First-principles data

Formula, Space group, Method, Formation energy per atom [eV atom⁻¹]
Ca2Ir4ZnGa3 intermetallic, P-4m2, r2SCAN, -0.59
Y3Ni2B2N3, I4/mmm, r2SCAN, -1.36
titanium sulfide Ti2S3, R-3c, r2SCAN, -1.58
C16H18N4S2, P21/c, r2SCAN+rVV10, -0.04
Pd15AgBi4 intermetallic, P4/mmm, r2SCAN, -0.21
Na2Au3TlAs2, R-3m, r2SCAN, -0.34
NaMgInBr6, P-31c, r2SCAN+rVV10, -1.41
yttrium cobalt indium carbide Y2Co2In2C, C2/m, r2SCAN, -0.32